According to r2SCAN, a neutral O_i center in Ba2HgPSb in P-1, triclinic (supercell size: 30 atoms) has a maximum atomic displacement in the host lattice of 0.193 Å. At the PBEsol level, a neutral In vacancy in Ba2InTe4 in P21/m (28-atom cell, from the pure elements) (remark: doubtful: the k-mesh, or the interpolation on it, may be too coarse) shows a formation enthalpy of 2.67 eV. At the r2SCAN level, Sb substituting for Si in CaAlSi in I41md (1 in 10) shows a ΔE_sub of -0.18 eV. According to r2SCAN, a neutral Na-on-La antisite (site 1 of 2) in NaLa2TaO6 in R3 (30-atom cell) (remark: doubtful: the cell, or its vacuum, may be too small for this result) has an average nearest-neighbor outward relaxation at the defect site of 0.092 Å and a maximum atomic displacement in the host lattice of 0.751 Å.